{"formula": "Mg8InSn4", "sg": "Pm-3m", "xc": "r2SCAN", "mean Bader basin volume (Mg) [Å³]": 8.5, "mean Bader basin volume (In) [Å³]": 31.8, "mean Bader basin volume (Sn) [Å³]": 57.1}
{"formula": "Cr4O(PO4)2", "sg": "P2_1/c", "xc": "r2SCAN+U", "nearest neighbours (P–O) [Å]": 1.51, "nearest neighbours (Cr–O) [Å]": 1.98}
{"formula": "BaMgZn2Al", "sg": "I-4m2", "xc": "r2SCAN", "unscreened plasma energy of free electrons [eV]": 4.31, "least unscreened plasma energy over polarisations [eV]": 4.25, "lowest plasmon [eV]": 10.77, "plasmonic quality −ε1/ε2 at 633 nm": 0.06, "sunlight absorbed by an opaque piece [%]": 39, "daylight through a 10 nm film [%]": 22}
{"formula": "Pd8Al", "sg": "I4/mmm", "xc": "r2SCAN", "interband ε2 (3 eV)": 9.6, "interband ε2 (5 eV)": 5.3}
{"formula": "MgVRh2", "sg": "P4/mmm", "xc": "r2SCAN", "plasma frequency [eV]": 2.61, "rms Fermi velocity [×10⁵ m/s]": 2.50, "resistivity times mean free path [×10⁻¹⁶ Ω m²]": 19.8, "lowest plasma frequency [eV]": 2.52, "highest plasma frequency [eV]": 2.78, "resistivity times mean free path along best axis [×10⁻¹⁶ Ω m²]": 18.1}
{"formula": "Ca4RhIr", "sg": "C2/c", "xc": "r2SCAN", "computed band gap with spin-orbit coupling [eV]": 0.00}
{"formula": "SmGaSb2", "sg": "C2221", "xc": "r2SCAN+rVV10", "wavelength (dip in reflectance) [nm]": 600, "reflectance (dip in reflectance) [%]": 49}
{"formula": "ZrMnNi6", "sg": "P4/mmm", "xc": "r2SCAN", "quadrupole coupling size (Mn) [MHz]": 2.39, "highest NQR line (Mn) [MHz]": 0.717}
{"formula": "Sc3CuSn3", "sg": "C2/m", "xc": "r2SCAN", "mean Bader basin volume (Sc) [Å³]": 13.0, "mean Bader basin volume (Cu) [Å³]": 18.3, "mean Bader basin volume (Sn) [Å³]": 31.7}
{"formula": "LaMg8Ag4", "sg": "I4/mmm", "xc": "r2SCAN", "field gradient Vzz (La) [×10²¹ V/m²]": 4.73, "field gradient's asymmetry (La)": 0.00, "quadrupole coupling size (La) [MHz]": 23.5, "highest NQR line (La) [MHz]": 5.04, "field gradient Vzz (Ag) [×10²¹ V/m²]": -4.88, "field gradient's asymmetry (Ag)": 0.80}
{"formula": "Mg2Ge", "sg": "Pnma", "xc": "r2SCAN", "interband ε2 (0.5 eV)": 3.5, "interband ε2 (0.75 eV)": 1.5, "interband ε2 (1 eV)": 3.5, "interband ε2 (1.25 eV)": 9.5, "interband ε2 (1.5 eV)": 16, "interband ε2 (2 eV)": 30}
{"formula": "Cs3B6H12Se4Br", "sg": "P6_3mc", "xc": "r2SCAN", "hole mass (in the ab plane) [m_e]": 30, "hole mass (along c) [m_e]": 15}
{"formula": "Sc5GeTe5", "sg": "C2/m", "xc": "r2SCAN+rVV10", "unscreened plasma energy of free electrons [eV]": 2.56, "least unscreened plasma energy over polarisations [eV]": 2.35, "lowest plasmon [eV]": 0.75, "width of clear window above plasmon [eV]": 0.04, "sunlight absorbed by an opaque piece [%]": 63, "daylight through a 10 nm film [%]": 35}
{"formula": "Y6In3O", "sg": "Cmc21", "xc": "r2SCAN", "nearest neighbours (Y–O) [Å]": 2.18, "nearest neighbours (In–In) [Å]": 2.91, "nearest neighbours (Y–In) [Å]": 3.15}
{"formula": "Na2TlVCl6", "sg": "P1", "xc": "r2SCAN+U+rVV10", "electron mass (at 8° from [101]) [m_e]": 4.5, "electron mass (at 22° from [10−1]) [m_e]": 12, "electron mass (at 24° from the normal to the ac plane) [m_e]": 21}
{"formula": "Pu2Br5", "sg": "P21/m", "xc": "r2SCAN+rVV10", "states at the Fermi level per eV per atom of its element (Pu 6d)": 0.091, "states at the Fermi level per eV per atom of its element (Pu 5f)": 2.81, "states at the Fermi level per eV per atom of its element (Br 4p)": 0.033}
{"formula": "Fe2Co5Pt5", "sg": "C2/m", "xc": "r2SCAN", "magnetic moment [μB/atom]": 1.52}
{"formula": "Pd3CuAu12", "sg": "P4/mmm", "xc": "r2SCAN", "mean Bader charge (Pd) [e]": 0.08, "mean Bader charge (Cu) [e]": 0.44, "mean Bader charge (Au) [e]": -0.06}
{"formula": "Zr3PdAl3Si2", "sg": "P-62m", "xc": "r2SCAN", "mean Bader charge (Zr) [e]": 1.37, "mean Bader charge (Pd) [e]": -3.12, "mean Bader charge (Al) [e]": 1.33, "mean Bader charge (Si) [e]": -2.48}
{"formula": "Sc2Ru3Si4", "sg": "C2/c", "xc": "r2SCAN", "states at the Fermi level [per eV per atom]": 0.43}
{"formula": "Zr2CuAs3", "sg": "P-4m2", "xc": "r2SCAN", "nearest neighbours (Cu–As) [Å]": 2.62, "nearest neighbours (Zr–As) [Å]": 2.73}
{"formula": "Sr2Rh4InSb3", "sg": "P-4m2", "xc": "r2SCAN", "volume [Å³/atom]": 22.0}
{"formula": "TaBS", "sg": "R-3m", "xc": "r2SCAN+rVV10", "states at Fermi level with spin-orbit coupling [per eV per atom]": 0.15, "cohesive energy with spin-orbit coupling [eV/atom]": 6.78}
{"formula": "Hf2ZrMo", "sg": "P4/mmm", "xc": "r2SCAN", "bulk modulus [GPa]": 116}